{"formula": "ZrSn3Te4S4", "sg": "P2/m", "xc": "DFT-LDA", "remark": "doubtful: it includes the strain energy of another functional's geometry", "formation energy referenced to the P2/m phases of ZrSn3S8 and ZrSn3Te8 [meV/atom]": 20.32}